compound, symmetry, case, functional, remark, result
MgZn5Al4N8, #5, -, DFT (PBEsol), -, average volume per atom 13 Å³/atom
Ca3Ag3P2As, #157, "neutral silver-site vacancy (V_Ag), 27-atom host supercell, chemical potentials taken from the elemental phases", DFT-LDA, doubtful: it includes the strain energy of another functional's geometry, E_f 0.9 eV